DFT results

| Compound | Case | Theory | Ag-N bond length (4 nearest N atoms) [angstrom] | Radial force constant kr between Ag and each of its 4 nearest N neighbours [eV/Å²] |
|---|---|---|---|---|
| wurtzite aluminum nitride | Ag(Al) center, q = +1, spin state 2S = 3 | r2SCAN meta-GGA | 2.12 | 5.2 |